{"compound": "CaSc2MoO6 (calcium scandium molybdenum oxide)", "space_group": "P1, triclinic", "method": "r2SCAN+U shifted to the HSE06 gap", "calculated absorption onset relative to the band gap [eV]": 0.16, "direct absorption edge (α = 10 μm⁻¹) [eV]": 4.27, "absorption coefficient at 589 nm from direct transitions [per μm]": 0.62, "ideal solar cell efficiency for a 0.5 μm thick absorber with direct absorption only [%]": 8.6}
{"compound": "CaRhIrSi2 (calcium rhodium iridium silicide)", "space_group": "I-4m2, tetragonal", "method": "r2SCAN", "average Bader volume per Ca atom [Å3]": 12.6, "average Bader volume per Rh atom [Å3]": 19.3, "average Bader volume per Ir atom [Å3]": 23.4, "average Bader volume per Si atom [Å3]": 13.9}